DFT results

| formula | space group | system | experimental value | functional | remark | result |
|---|---|---|---|---|---|---|
| TlAlPAs | I41md | - | - | AM05 | - | electronic density of states near the Fermi level (within about 0.2 eV) 0.401 states/eV per atom |
| WRu8 | I4/mmm | - | - | r²SCAN+D3(BJ)+SOC | - | electronic density of states near the Fermi level (within about 0.2 eV) 1.037 states/eV per atom |
| MnBi2O6 | P-31m | cell parameters taken from MgBi2O6 | - | HSE06 | - | largest single-site spin moment (m_max) 3.280 μB |
| strontium metaborate | Cccm | - | - | r²SCAN | - | effective mass of electrons 0.88 mₑ |
| NbPt | P2/m | +2.25% [001]/[010] shear strain | - | r²SCAN | - | electronic density of states near the Fermi level (within about 0.2 eV) 0.532 states/eV per atom; E_strain 2.364 meV/atom; shear stress τ 2.064 GPa |
| B1 potassium bromide | - | [111] axis strained uniaxially by +3% | unstrained KBr (NaCl type, Fm-3m): a = 6.601 Å (298 K); unstrained KBr (cubic, Fm-3m): density = 2.75 g/cm³ (specific gravity) | PBEsol | - | lattice parameter along the a axis 6.578 Å; mass density 2.780 g/cc; ⟨d_NN⟩ 3.289 Å; distance from bromine to the closest atom in its first coordination shell 3.289 Å; maximum distance from Br to its first-shell neighbors 3.289 Å; average strain perpendicular to the loading direction -1.032 % |
| SrScPt2Ga2 | P-3m1 | - | - | PBEsol | - | E_f -0.96 eV atom⁻¹ |
| La3CoInS7 | P63 | ferromagnetic configuration | - | PBEsol | - | E_f -1.55 eV atom⁻¹ |
| Nb2AlC MAX phase | P63/mmc | +3.6% [1-100]/[11-20] shear strain | - | PBEsol+DMFT | - | maximum long-time d-shell magnetic moment in the paramagnetic phase 0.051 μB; maximum equal-time d-shell moment 1.696 μB; quasiparticle mass enhancement 1.080 |
| Mo2Sn3Se10 | C2/m | - | - | r²SCAN+rVV10 | doubtful: the cells may differ in a second way, such as a distortion that only some of them made, so their differences needn't come from the stated change | volume 24.8 Å^3/atom |
| Ag5CoAl4 | P4/mmm | - | - | PET-OMat-S (machine-learned potential) | without LO-TO splitting | maximum zone-center phonon frequency (no LO-TO splitting) 241 cm⁻¹ |
| YRuPO | P4/nmm | (001) plane strained biaxially by +1%, remaining dimensions unchanged | - | HSE06 | - | computed VBM–CBM gap 0.00 eV |
| copper | - | - | C44 = 75 GPa (cubic, single crystal, 298 K), Poisson's ratio = 0.343 (annealed), longitudinal speed of sound = 5010 m/s, or 5.01 km/s (298 K, rolled), transverse speed of sound = 2270 m/s (298 K, rolled), Debye temperature = 315 K (fcc) | PBEsol | - | stiffness matrix element C44 91.82 GPa; Voigt-Reuss-Hill Poisson ratio ν_VRH 0.341; polycrystalline longitudinal sound velocity 5.114 km/s; polycrystalline transverse sound velocity 2.512 km/s; Debye temperature from elastic constants 373.7 K |
| K2Cd2STeSe | Cm | -1.5% equibiaxial strain in (001) | - | r²SCAN | - | computed minimum direct band gap 1.771 eV |
| copper aluminium disulphide | R-3m | - | CuAlS2 (I-42d): density = 3.45 g/cm³ | HSE06 | - | mass density 3.445 g/cc; ⟨d_NN⟩ 2.217 Å; lattice parameter along the a axis 3.543 Å; c 20.57 Å; avg. NN distance at the Cu site (2 neighbors) 2.153 Å |
| RhGe2 | Fm-3m | - | - | PET-MAD-S 1.6 (machine-learned potential) | - | E_f -0.29 eV atom⁻¹ |